{"formula": "o-HfO2", "sg": "Pca2_1, no. 29", "case": "N_O-V_O pair, charge 0, spin 1/2, on the O site with 3 Hf at a mean 2.10 Å and the O site with 4 Hf at a mean 2.18 Å, about C1 symmetry, nucleus: Hf with 5 O at 2.08 to 2.19 Å and 1 N at 2.12 Å, 3.92 Å from the atom with the most spin", "xc": "DD-PBE0 on HSE06 geometries", "remark": "hardly checked against measurements for such a metal; the electron may be partly the host's own; the orbital term is left out, and may be large; the isotropic part lacks core polarization", "isotropic hyperfine coupling constant of ¹⁷⁷Hf [MHz]": 58.6, "dipolar ¹⁷⁷Hf hyperfine coupling constant T (A∥ = a_iso + 2T) [MHz]": 6.97}